DFT results

We ran r²SCAN with HSE06 band edges on a vacancy on the phosphorus sublattice in CdGeP2 chalcopyrite and found that its number of unpaired electrons per defect of charge +1 is 0.00, its number of unpaired electrons per defect of charge 0 is 1 and its number of unpaired electrons per defect of charge -1 is 0.00.

When a lithium interstitial in AuPS4 (P-1) is calculated with r²SCAN+rVV10 with HSE06 band edges (remark: further charges may be stable), the number of unpaired electrons per defect of charge +1 is 0.00 and the number of unpaired electrons per defect of charge 0 is 1.